RbYO2 (P63/mmc) was studied in r²SCAN, where its electron effective mass equals 0.65 mₑ.
TaNb5Te4 (P4/mmm) was studied in r2SCAN+rVV10, where its density equals 8.52 g/cm3, its energy above the lowest-energy combination of other phases equals 15 meV atom⁻¹, its cohesive energy Ec equals 5.63 eV atom⁻¹ and its D(EF) equals 0.49 per eV per atom.